First-principles data

HSE06 predicts that the HgMgSe2(110) surface (space group I-42d) (8.5 Å thick) has a theoretical smallest direct gap of 2.344 eV.

r²SCAN+rVV10 predicts that Na2CrO4 (sodium chromate) (space group I-42m) has a theoretical smallest direct gap of 3.341 eV.

WC predicts that a film, in (110) orientation, of MgSbSe2Br (~11 Å thick, indexed on the ordered crystal's axes, outermost Br replaced by Cl) has a theoretical smallest direct gap of 1.697 eV.

HSEsol gives SrGeV2O8 (space group C2/m) a theoretical smallest direct gap of 5.030 eV.

HSE06 predicts that the WZrBaN4(100) surface (space group P21/m) (10.9 Å thick) has a theoretical smallest direct gap of 2.407 eV.

HSE06 gives the TlBaSb(11-20) surface (space group P63mc) (9.7 Å thick) a theoretical smallest direct gap of 1.223 eV.

HSE06 predicts that the (110) surface plane of LuTaO4 (lutetium tantalate) (space group C2/m) (11.3 Å thick) has a theoretical smallest direct gap of 5.831 eV.

HISS+SOC predicts that the Mg5CaSe6(010) surface (space group C2/m) (5.9 Å thick) has a theoretical smallest direct gap of 1.006 eV.

PBEsol predicts that the (010) surface of Cs2TlAs (space group Amm2) (5.6 Å film) has a theoretical smallest direct gap of 0.646 eV.

HSE06 gives the (11-20) surface plane of Lu2O2Se (lutetium oxyselenide) (space group P-3m1) (7.4 Å thick) a theoretical smallest direct gap of 2.924 eV.

r2SCAN predicts that the AgYSe2(001) surface (space group P212121) (6.8 Å thick) has a theoretical smallest direct gap of 2.678 eV.

GW (G₀W₀@r²SCAN) gives Ag3CsSe2 (space group C2/m) a theoretical smallest direct gap of 0.942 eV.